a-GaZnO (Ga:Zn = 5:1), O atom (neighbours Ga at 1.82 Å (which has 4 O), Ga at 1.85 Å (4 O), Ga at 1.95 Å (5 O)), melt-quench model no. 1, without defects by r2SCAN ΔSCF (remark: not checked against measurements; a learned potential made the glass) => O 1s core-level binding energy shift relative to the O average in the defect-free film 0.68 eV
amorphous Ga-Zn oxide (Ga:Zn = 1:1), O atom (neighbours Ga at 1.84 Å (which has 4 O), Ga at 1.86 Å (4 O), Ga at 1.94 Å (3 O); 3.18 Å from the defect) at an O vacancy (charge 0; the missing O was bonded to 2 Ga and 1 Zn; nearest metals Zn at 1.6 Å, Ga at 1.6 Å, Ga at 2.7 Å, Zn at 3.7 Å and Ga at 3.7 Å) by r2SCAN ΔSCF (remark: not checked against measurements; a learned potential made the glass) => O 1s core-level binding energy shift relative to the O average in the defect-free film -0.10 eV